We ran DD-PBE0 on HSE06 geometries on a pair made of a N dopant on an O site and a Zn dopant on a Ga site (NO–ZnGa) in beta-Ga2O3 (charge +3, spin 1/2, on the Ga site with 4 O at a mean 1.84 Å and the O site with 3 Ga at a mean 1.91 Å, about Cs symmetry, nucleus: Ga with 4 O at 1.78 to 1.97 Å, 2.64 Å from the atom with the most spin, mean of 2 alike) (remark: the isotropic part lacks core polarization) and found that its isotropic hf interaction constant a of ⁶⁹Ga is 78.3 MHz and its ⁶⁹Ga anisotropic hyperfine parameter b (A∥ = a + 2b) is 5.90 MHz.

We ran PBEsol on HSE06 geometries on Mn on Ga's site next to Zn on Ga's site in wurtzite GaN (space group P63mc) (charge -1, spin 2, about Cs symmetry, nucleus: Ga with 4 N at 1.92 to 1.95 Å, 3.2 Å from the atom with the most spin, mean of 2 alike) (remark: the isotropic part lacks core polarization) and found that its isotropic hf interaction constant a of ⁶⁹Ga is 16.9 MHz and its ⁶⁹Ga anisotropic hyperfine parameter b (A∥ = a + 2b) is 0.98 MHz.

We ran PBEsol on HSE06 geometries on a pair made of antisite Ga on the As sublattice and a Zn dopant on a Ga site (GaAs–ZnGa) in zinc-blende GaAs (charge 0, spin 1/2, about Cs symmetry, nucleus: Ga with 3 Ga at 2.40 to 2.50 Å, part of the defect and with the most spin) (remark: probably depends on the cell's size; the isotropic part lacks core polarization) and found that its isotropic hf interaction constant a of ⁶⁹Ga is -31.5 MHz and its ⁶⁹Ga anisotropic hyperfine parameter b (A∥ = a + 2b) is 56.9 MHz.

When Os on Ga's site in zinc-blende GaP (space group F-43m) (charge 0, spin 1/2, about C3v symmetry, nucleus: Ga with 4 P at 2.36 to 2.40 Å, 3.82 Å from the atom with the most spin, mean of 6 alike) is calculated with r2SCAN on HSE06 geometries (remark: the isotropic part lacks core polarization; in a test radical the isotropic part was over 25% off the all-electron value), the isotropic hf interaction constant a of ⁶⁹Ga is 27.9 MHz and the ⁶⁹Ga anisotropic hyperfine parameter b (A∥ = a + 2b) is 1.44 MHz.

When a pair made of a Ga dopant on a Hf site and a Sc dopant on a Hf site (GaHf–ScHf) in ordered Hf0.5Zr0.5O2 (space group Pc, monoclinic) (polar orthorhombic phase, Hf and Zr in alternate (001) planes, charge -1, spin 1/2, about C1 symmetry, nucleus: Ga with 6 O at 1.98 to 2.06 Å, part of the defect, 2.0 Å from the atom with the most spin) is calculated with PBEsol on HSE06 geometries (remark: this charge is never the stable one; the isotropic part lacks core polarization), the isotropic hf interaction constant a of ⁶⁹Ga is -86.7 MHz and the ⁶⁹Ga anisotropic hyperfine parameter b (A∥ = a + 2b) is 0.72 MHz.